Simulation summary

r²SCAN+SOC run on Ta₂Ru(101) surface (No. 123), 12.1-Å-thick slab finished: DOS near EF (about ±0.2 eV) = 0.845 states/eV per atom
HSE06 hybrid DFT run on Sc₃AsTe(010) surface (No. 11), 5.9-Å-thick slab finished: DOS near EF (about ±0.2 eV) = 0.574 states/eV per atom
r²SCAN+SOC run on La₂CuZnSi₂(11-20) surface (No. 187), 8.3-Å-thick slab finished: DOS near EF (about ±0.2 eV) = 0.688 states/eV per atom
GGA-PBEsol run on W₂Mo₉(100) surface (No. 12), 9.6-Å-thick slab finished: DOS near EF (about ±0.2 eV) = 0.840 states/eV per atom
HSE12s run on Nb₂Cu₃Al(10-10) surface (No. 194), 4.3-Å-thick slab (remark: doubtful) finished: DOS near EF (about ±0.2 eV) = 0.293 states/eV per atom
MS-B86bl run on MgYNi₂Ga₂(11-20) surface (No. 164), 8.3-Å-thick slab finished: DOS near EF (about ±0.2 eV) = 0.610 states/eV per atom
vdW-DF-cx run on Zr2ZnN (R-3m), (11-20) surface, 6.5 Å film finished: DOS near EF (about ±0.2 eV) = 0.722 states/eV per atom
SOGGA run on Sr₃CaZn₂(110) surface (No. 99), 10.9-Å-thick slab finished: DOS near EF (about ±0.2 eV) = 1.014 states/eV per atom
HSE06 hybrid DFT run on RuIr₂Co(110) surface (No. 123), 3.8-Å-thick slab finished: DOS near EF (about ±0.2 eV) = 0.658 states/eV per atom, electron spin polarization in an energy window around EF = -2.45 %, maximum local spin moment = 2.225 μB
r²SCAN+rVV10 run on Cr3N (P6322) finished: DOS near EF (about ±0.2 eV) = 0.881 states/eV per atom
r²SCAN+SOC run on Hf₃TiBi₂P₂ (No. 156) finished: DOS near EF (about ±0.2 eV) = 0.253 states/eV per atom
GGA-PBEsol run on Ti5WCo4 (P4/mmm), (110) surface, 6.4 Å film finished: DOS near EF (about ±0.2 eV) = 0.998 states/eV per atom